Simulation summary

At the DFT-PBEsol level, K2TaNbO6 (Fm-3m) shows a heat of formation of -2.67 eV per atom.

At the DFT-PBE level, ordered ZnS0.8Se0.2 (R3m) shows a heat of formation of -0.79 eV per atom.